Computed values

With r²SCAN on r²SCAN+rVV10 geometries, we obtain for an O atom (in C6H15HfO3; bonded to C and Hf; one of 2 alike) of the adsorbed product of the step O-Hf(OiPr)3* + H2O → O-Hf(OH)(OiPr)2* + iPrOH (earlier: Hf(OiPr)4 monomer binds at O-H and loses OiPr as iPrOH) on α-cristobalite SiO2(101) surface with 4.9 single silanol groups per nm² (surface concentration Γ = 0.61 nm⁻²) (remark: the product may have lower forms) an O Bader charge (ground state) of -1.21 e, a Bader atomic charge q(O) in the core-hole final state, hole charge counted of -0.70 e, a screening electrons gained by the adsorbate with the core hole (Bader count, which overstates charge transfer) of 0.14 and a full span of initial-state O 1s XPS shifts within the set of like atoms (highest − lowest) of 0.12 eV.